Computed values

DFT (r2SCAN) gives Lu2(CN2)3 (#167) an incompressibility of 85 GPa.
DFT (r2SCAN) predicts that Li6Zr6HCl18 (#1) has an incompressibility of 24 GPa.
DFT (r2SCAN) gives the Sc-Pt-Al compound Sc2Pt2Al (#71) an incompressibility of 140 GPa.
r2SCAN+rVV10 predicts that C20H22F4O6S2 (#5) has an incompressibility of 14 GPa.